Calculated properties

1. Bi2P2Te4I3Br (Cm): r2SCAN+rVV10 (remark: doubtful: it includes the strain energy of another functional's geometry) energy of mixing ΔE_mix (reference states: BiPTe2I2 and BiPTe2Br2, both in space group Pm) 2.853 meV/atom